LaLuCu2O4 [C2/m]; SevenNet-0 (machine-learned potential); frequency of the lowest Γ-point optical mode (negative values denote imaginary frequencies): 66.78 cm-1
Ge3As4 [I-43d], +1.6% biaxial strain parallel to (001); DFT (PBEsol); frequency of the lowest Γ-point optical mode (negative values denote imaginary frequencies): 39.26 cm-1
ordered Si0.625Ge0.375 [P-43m], 1 GPa; DFT (PBEsol); frequency of the lowest Γ-point optical mode (negative values denote imaginary frequencies): 88.01 cm-1
ZnAl2SnO6 [P-3m1], -2% biaxial strain parallel to (0001); SevenNet-l3i5+D3(BJ) (machine-learned potential); frequency of the lowest Γ-point optical mode (negative values denote imaginary frequencies): 49.77 cm-1
V3Mo2N5 [R-3m]; PET-OMat-S (machine-learned potential); frequency of the lowest Γ-point optical mode (negative values denote imaginary frequencies): 69.22 cm-1
WO3 [P4/nmm], +1.5% biaxial strain in the (001) plane; PET-OMat-S (machine-learned potential) (remark: doubtful: the result may have an error that comes from the set-up or the analysis); frequency of the lowest Γ-point optical mode (negative values denote imaginary frequencies): -125.9 cm-1
YSc2Al3N6 [Cm]; MACE-MPA-0 (machine-learned potential); frequency of the lowest Γ-point optical mode (negative values denote imaginary frequencies): 114.8 cm-1
YSeH [P-6m2], +0.5% biaxial strain parallel to (0001); DFT (PBE); frequency of the lowest Γ-point optical mode (negative values denote imaginary frequencies): 177.6 cm-1; mean high-frequency relative permittivity: 8.775; long-wavelength index of refraction (isotropic average): 2.962
ordered Mg0.5Zn0.5GeO3 [R3]; r²SCAN+rVV10; frequency of the lowest Γ-point optical mode (negative values denote imaginary frequencies): 142.9 cm-1
ordered Ge0.25Si0.75 [C2/m], 4 GPa; DFT (PBEsol); frequency of the lowest Γ-point optical mode (negative values denote imaginary frequencies): 80.29 cm-1
wurtzite MgO [P6_3mc], strained +3.38% in shear between [1-100] and [11-20]; DFT (PBEsol); frequency of the lowest Γ-point optical mode (negative values denote imaginary frequencies): 187.1 cm-1; mean high-frequency relative permittivity: 3.013; vs experiment: unstrained MgO (Fm-3m): electronic permittivity = 2.95 (square of refractive index)
ordered Mg0.75Zn0.25S [Pm-3m]; PET-OMat-S (machine-learned potential); frequency of the lowest Γ-point optical mode (negative values denote imaginary frequencies): 22.35 cm-1
3R-CuInO2, +1% biaxial strain parallel to (10-10), zero out-of-plane strain; PET-OMat-S (machine-learned potential); frequency of the lowest Γ-point optical mode (negative values denote imaginary frequencies): 124.1 cm-1
ZrSiN2O [Cc], at the lattice parameters of GeSiN2O; DFT (PBEsol); frequency of the lowest Γ-point optical mode (negative values denote imaginary frequencies): 119.3 cm-1
BaSrHfSnO6 [I-4]; DFT (PBE); frequency of the lowest Γ-point optical mode (negative values denote imaginary frequencies): -43.67 cm-1; mean high-frequency relative permittivity: 4.390; long-wavelength index of refraction (isotropic average): 2.095; birefringence (ne − no): 0.019
CoPtNi2Si4 [Pm]; GFN1-xTB (tight binding) (remark: doubtful: it relaxed to a cell whose proportions differ from the given one's by over 8%); frequency of the lowest Γ-point optical mode (negative values denote imaginary frequencies): 75.44 cm-1
LaPbAlNbO6 [F-43m]; MACE-MPA-0 (machine-learned potential); frequency of the lowest Γ-point optical mode (negative values denote imaginary frequencies): -142.2 cm-1
Ca4PBiO [I4mm], +0.5% biaxial strain parallel to (100); DFT (PBE); frequency of the lowest Γ-point optical mode (negative values denote imaginary frequencies): 76.19 cm-1
GeSiO4 [Cmmm], -1.5% biaxial strain in the (001) plane; DFT (PBE); frequency of the lowest Γ-point optical mode (negative values denote imaginary frequencies): 175.2 cm-1
wurtzite ZnS [P6_3mc], +2.4% uniaxial strain parallel to [11-20]; DFT (LDA); frequency of the lowest Γ-point optical mode (negative values denote imaginary frequencies): 61.71 cm-1
CdIn4As4Se [R3m]; DFT (PBE); frequency of the lowest Γ-point optical mode (negative values denote imaginary frequencies): 28.70 cm-1
ZrTaNb2N4 [R-3m]; MACE-MPA-0 (machine-learned potential); frequency of the lowest Γ-point optical mode (negative values denote imaginary frequencies): -48.86 cm-1
K2CuAs [Cmcm]; DFT (PBE); frequency of the lowest Γ-point optical mode (negative values denote imaginary frequencies): 62.25 cm-1
MoSSe, two-dimensional crystal; PET-OMat-S (machine-learned potential); frequency of the lowest Γ-point optical mode (negative values denote imaginary frequencies): 142.6 cm-1
Ga2AlSbAs2 [P3m1]; PET-MAD-S 1.6 (machine-learned potential); frequency of the lowest Γ-point optical mode (negative values denote imaginary frequencies): 51.36 cm-1
ordered Cd0.5Zn0.5Te [P-4m2], +1.2% biaxial strain parallel to (110); bond-order (force field); frequency of the lowest Γ-point optical mode (negative values denote imaginary frequencies): 87.06 cm-1
Li6NBr3 [Fm-3m]; DFT (PBEsol); frequency of the lowest Γ-point optical mode (negative values denote imaginary frequencies): -164.8 cm-1
Ge2V2Te5 [P-3m1]; PET-OMat-S (machine-learned potential); frequency of the lowest Γ-point optical mode (negative values denote imaginary frequencies): -49.09 cm-1
HfSSe [P3m1], +1% biaxial strain parallel to (0001); PBE+D3(BJ); frequency of the lowest Γ-point optical mode (negative values denote imaginary frequencies): 111.4 cm-1
PbZnZr2O6 [P4/mmm]; DFT (PBEsol); frequency of the lowest Γ-point optical mode (negative values denote imaginary frequencies): -268.2 cm-1
Ge3S2Te [I4/mmm]; MACE-MPA-0 (machine-learned potential); frequency of the lowest Γ-point optical mode (negative values denote imaginary frequencies): -120.8 cm-1
HfTaNb2N4 [Pmm2]; PET-OMat-S (machine-learned potential); frequency of the lowest Γ-point optical mode (negative values denote imaginary frequencies): 133.3 cm-1